Calculated properties

| crystal | space group | system | theory | remark | result | experiment |
|---|---|---|---|---|---|---|
| Hf$_{2}$SiO | R$\bar{3}$m | - | TPSS | doubtful | electronic density of states near the Fermi level (within about 0.2 eV) 0.236 states/eV per atom | - |
| TiNbCN | R3m | - | DFT (LDA) | - | electronic density of states near the Fermi level (within about 0.2 eV) 0.350 states/eV per atom; average electron speed at the Fermi level 6.176 10⁵ m/s | - |
| Cd$_{3}$Zn$_{3}$C$_{2}$Se$_{2}$ | Cmm2 | in the Cd$_{3}$Zn$_{3}$C$_{2}$Te$_{2}$ lattice | DFT (PBE) | - | electronic density of states near the Fermi level (within about 0.2 eV) 0.209 states/eV per atom | - |
| ReSTe | - | sheet | DFT (PBE) | - | electronic density of states near the Fermi level (within about 0.2 eV) 0.856 states/eV per atom; in-plane ⟨Y$_{2D}$⟩ 80.70 N/m | - |
| MgZnTe$_{2}$ | R$\bar{3}$m | - | DFT (r2SCAN) | doubtful | electronic density of states near the Fermi level (within about 0.2 eV) 0.166 states/eV per atom | - |
| LuMg3 | Pm-3m | - | rev-vdW-DF2 | - | electronic density of states near the Fermi level (within about 0.2 eV) 0.796 states/eV per atom; average electron speed at the Fermi level 5.247 10⁵ m/s; arithmetic mean of the Voigt and Reuss shear moduli 14.34 GPa; modulus of elasticity (Hill average) 38.47 GPa; single-crystal elastic constant C11 42.98 GPa; single-crystal elastic constant C12 39.12 GPa | - |
| Sr$_{2}$RuTaO$_{6}$ | P4/mmm | - | DFT (r2SCAN) | - | electronic density of states near the Fermi level (within about 0.2 eV) 0.187 states/eV per atom; spin polarisation in the vicinity of the Fermi level -81.39 %; largest local magnetic moment (spin contribution) 0.819 μB | - |
| HgGeAsBi | R3m | in the HgGeSbBi lattice | DFT (LDA) | - | electronic density of states near the Fermi level (within about 0.2 eV) 0.505 states/eV per atom; average electron speed at the Fermi level 3.606 10⁵ m/s | - |
| TaNbN$_{2}$ | P3m1 | - | LAK | - | electronic density of states near the Fermi level (within about 0.2 eV) 0.221 states/eV per atom; average electron speed at the Fermi level 3.250 10⁵ m/s | - |
| In$_{2}$Au$_{2}$O$_{3}$Te$_{3}$ | C2 | - | DFT (PBE) | - | electronic density of states near the Fermi level (within about 0.2 eV) 0.194 states/eV per atom | - |
| PtCoB$_{2}$ | P2$_{1}$/m | in the FeCoB$_{2}$ lattice | PW91 | - | electronic density of states near the Fermi level (within about 0.2 eV) 0.511 states/eV per atom | - |
| ZrSSe | - | sheet, on the lattice of MoSSe | LDA (VWN) | - | electronic density of states near the Fermi level (within about 0.2 eV) 0.784 states/eV per atom | - |
| WReO$_{6}$ | P4/mmm | pressure: 12 GPa | LAK | - | electronic density of states near the Fermi level (within about 0.2 eV) 0.162 states/eV per atom | - |
| ZrTaTe$_{4}$ | P$\bar{3}$m1 | uniaxial [11$\bar{2}$0] strain of -0.75% | DFT (PBE) | - | electronic density of states near the Fermi level (within about 0.2 eV) 0.548 states/eV per atom | - |
| WCrSiN | Pmm2 | - | DFT (LDA) | - | electronic density of states near the Fermi level (within about 0.2 eV) 0.550 states/eV per atom; average electron speed at the Fermi level 2.673 10⁵ m/s; largest local magnetic moment (spin contribution) 0.000 μB | - |
| CsCoCl3 | P63/mmc | no spin | AM05 | - | electronic density of states near the Fermi level (within about 0.2 eV) 1.284 states/eV per atom | - |
| MnB$_{2}$ | P6/mmm | - | DFT (PBEsol) | not the ground state | electronic density of states near the Fermi level (within about 0.2 eV) 0.317 states/eV per atom; average electron speed at the Fermi level 4.927 10⁵ m/s; spin polarisation in the vicinity of the Fermi level -2.06 %; largest local magnetic moment (spin contribution) 1.666 μB | ordered moment 2.6 μB (for Mn, 77 K) |
| In$_{3}$AsSb$_{2}$ | P3m1 | ε$_{biax}$ = +0.5% in the (0001) plane | DFT (PBEsol) | - | electronic density of states near the Fermi level (within about 0.2 eV) 0.043 states/eV per atom; energy relative to the unstrained structure 0.468 meV per atom; ⟨σ$_{∥}$⟩ (tension positive) 0.461 GPa | - |
| TiWNi$_{2}$Si$_{4}$ | P2/m | pressure: 4 GPa | DFT (PBEsol) | - | electronic density of states near the Fermi level (within about 0.2 eV) 0.463 states/eV per atom | - |
| BeFeNi$_{2}$ | P4/mmm | - | DFT (LDA) | - | electronic density of states near the Fermi level (within about 0.2 eV) 0.580 states/eV per atom; spin polarisation in the vicinity of the Fermi level -27.65 %; largest local magnetic moment (spin contribution) 2.455 μB | - |
| SnTe | Fm$\bar{3}$m | in the GeTe lattice | DFT (r2SCAN) | doubtful | electronic density of states near the Fermi level (within about 0.2 eV) 0.085 states/eV per atom | - |
| SnBi | Fm$\bar{3}$m | - | WC | - | electronic density of states near the Fermi level (within about 0.2 eV) 0.599 states/eV per atom | - |
| Be5Sc | P6/mmm | - | DFT (PBEsol) | - | electronic density of states near the Fermi level (within about 0.2 eV) 0.284 states/eV per atom | - |
| TiSnSe$_{4}$ | - | 2D slab, isotropic in-plane strain of +4.8% | LDA (VWN) | doubtful | electronic density of states near the Fermi level (within about 0.2 eV) 0.375 states/eV per atom | - |